Computed values

Compound; Space group; System; Functional; Result
Sn4Ni3Pt2; P3m1; neutral Sn on the Pt site (Sn(Pt)) (8-fold site), 36-atom cell; HISS; N(E) within ~0.4 eV of EF 0.321 states/eV per atom
ilmenite-type LiNbO3; R-3; Co substituting for Li, 12.5% Co; PBEsol+U; "net spin magnetic moment per cell 2 μB; largest on-site spin moment 2.192 μB"